Calculated properties

optB88-vdW run on ZrV4Ru5 (P4/mmm), (110) surface, 4.2 Å film (remark: doubtful) finished: density of electronic states g(E) within roughly 0.2 eV on either side of the Fermi level = 1.129 states/eV per atom